Q: What does r2SCAN give for t-hafnia?
A: The mass density is 10.50 g/cm³, the formation energy ΔE$_{cp}$ relative to the most competing phases is 48 meV/atom and the cohesive energy (E$_{coh}$) is 7.77 eV/atom.
In the lab, HfO2 (phase not stated) shows a cohesive energy of 7.815 eV per atom (heats of formation). In the lab, HfO2 (tetragonal, P42/nmc) shows a density of 10 g/cm³.

Task: estimate the r²SCAN+U result for LiCr2F6 (space group P42/mmc).
Answer: mass density 3.15 g/cm³

Task: estimate the r²SCAN+U+rVV10 result for 1T-manganese dioxide.
Answer: mass density 4.60 g/cm³
Experimentally, MnO2 (pyrolusite, P42/mnm) has a density of 5.026 g/cm³ (specific gravity).

Task: estimate the r2SCAN result for AlVMoO7 (space group Pnma).
Answer: mass density 3.38 g/cm³, formation energy ΔE$_{cp}$ relative to the most competing phases 0 meV/atom and cohesive energy (E$_{coh}$) 5.92 eV/atom

Task: estimate the r²SCAN+U result for AlV2O4 (space group I41/amd).
Answer: mass density 4.53 g/cm³, formation energy ΔE$_{cp}$ relative to the most competing phases -51 meV/atom and DOS at E$_F$ 0.12 per eV per atom

Task: estimate the PBE result for Pr$_4$O$_4$Se$_3$ (space group Amm2).
Answer: mass density 6.24 g/cm³ and formation energy ΔE$_{cp}$ relative to the most competing phases -21 meV/atom
Measurements on Pr4O4Se3 (phase not stated) find a density of 6.42 g/cm³ (directly measured density).

Q: What does r2SCAN give for Ag$_2$F$_5$ (space group C2/m)?
A: The mass density is 4.53 g/cm³, the formation energy ΔE$_{cp}$ relative to the most competing phases is 5 meV/atom and the cohesive energy (E$_{coh}$) is 2.69 eV/atom.

Task: estimate the r²SCAN+rVV10 result for NbWS (space group P4/nmm).
Answer: mass density 10.40 g/cm³, cohesive energy (E$_{coh}$) 6.67 eV/atom and DOS at E$_F$ 0.551 per eV per atom

Task: estimate the r2SCAN result for Ge$_3$SiO$_8$ (space group Cmmm).
Answer: mass density 5.81 g/cm³, formation energy ΔE$_{cp}$ relative to the most competing phases 50 meV/atom and cohesive energy (E$_{coh}$) 5.32 eV/atom

Task: estimate the r²SCAN+rVV10 result for Mn3Br8 (space group C2/m).
Answer: mass density 4.49 g/cm³, formation energy ΔE$_{cp}$ relative to the most competing phases 23 meV/atom, cohesive energy (E$_{coh}$) 3.02 eV/atom and DOS at E$_F$ 0.36 per eV per atom

Q: What does r2SCAN give for Zn$_3$H$_2$Cl$_4$ (space group P4$_2$/m)?
A: The mass density is 2.66 g/cm³, the formation energy ΔE$_{cp}$ relative to the most competing phases is 79 meV/atom and the cohesive energy (E$_{coh}$) is 2.43 eV/atom.

Q: What does r²SCAN+U give for Mn$_2$FeO$_3$ (space group C2/m)?
A: The mass density is 5.53 g/cm³.

Task: estimate the r2SCAN result for K$_2$Ni$_3$O$_4$ (space group R-3m).
Answer: mass density 4.03 g/cm³, formation energy ΔE$_{cp}$ relative to the most competing phases 25 meV/atom and cohesive energy (E$_{coh}$) 4.26 eV/atom

Task: estimate the r2SCAN result for calcium metaborate (space group C2).
Answer: mass density 3.27 g/cm³ and cohesive energy (E$_{coh}$) 6.58 eV/atom
Measurements on CaB2O4 (calciborite, Pccn) find a density of 2.885 g/cm³ (X-ray density).

Task: estimate the PBE result for CaSn2F6 (space group Pmn21).
Answer: mass density 2.86 g/cm³, formation energy ΔE$_{cp}$ relative to the most competing phases 26 meV/atom and cohesive energy (E$_{coh}$) 4.48 eV/atom

Task: estimate the r2SCAN result for Eu$_2$HfO$_5$ (space group Cc).
Answer: mass density 8.24 g/cm³, formation energy ΔE$_{cp}$ relative to the most competing phases 51 meV/atom and cohesive energy (E$_{coh}$) 6.49 eV/atom

Task: estimate the r2SCAN result for lanthanum cuprate (space group P6/mmm).
Answer: mass density 5.94 g/cm³, formation energy ΔE$_{cp}$ relative to the most competing phases 308 meV/atom, cohesive energy (E$_{coh}$) 5.87 eV/atom and DOS at E$_F$ 0.22 per eV per atom
In experiments on La2CuO4 (Cmce), the density is 7.03 g/cm³ (single crystal, annealed in N2).

Q: What does r2SCAN give for delta-magnesium tetrahydroborate?
A: The mass density is 0.95 g/cm³, the formation energy ΔE$_{cp}$ relative to the most competing phases is 31 meV/atom and the cohesive energy (E$_{coh}$) is 3.20 eV/atom.
Measurements on Mg(BH4)2 (P42nm) find a density of 0.987 g/cm³ (δ).

Task: estimate the r2SCAN result for CsBaSb (space group P4/nmm).
Answer: mass density 4.07 g/cm³ and cohesive energy (E$_{coh}$) 2.73 eV/atom

Task: estimate the r2SCAN result for GdWP (space group P-62m).
Answer: mass density 11.25 g/cm³, formation energy ΔE$_{cp}$ relative to the most competing phases 680 meV/atom, cohesive energy (E$_{coh}$) 5.64 eV/atom and DOS at E$_F$ 0.57 per eV per atom

Q: What does PBE give for YbPtGa2 (space group Cmcm)?
A: The mass density is 11.12 g/cm³, the formation energy ΔE$_{cp}$ relative to the most competing phases is -9 meV/atom, the cohesive energy (E$_{coh}$) is 3.94 eV/atom and the DOS at E$_F$ is 0.95 per eV per atom.

Task: estimate the PBE result for Li$_2$TiS$_3$ (space group C2/m).
Answer: mass density 2.65 g/cm³, formation energy ΔE$_{cp}$ relative to the most competing phases -23 meV/atom and cohesive energy (E$_{coh}$) 4.31 eV/atom

Q: What does r2SCAN give for Rb2MgF4 (space group Fddd)?
A: The mass density is 3.06 g/cm³ and the cohesive energy (E$_{coh}$) is 4.20 eV/atom.

Task: estimate the r2SCAN result for ReMnGe$_3$ (space group Pnc2).
Answer: mass density 9.85 g/cm³, formation energy ΔE$_{cp}$ relative to the most competing phases 108 meV/atom, cohesive energy (E$_{coh}$) 4.44 eV/atom and DOS at E$_F$ 0.22 per eV per atom